When Y3AlN4 (Cmc21) is calculated with r2SCAN, the theoretical density is 5.24 g/cm3, the E<sub>compound</sub> − E<sub>competing</sub> phases is 116 meV per atom and the crystal binding energy relative to isolated atoms is 6.15 eV/atom.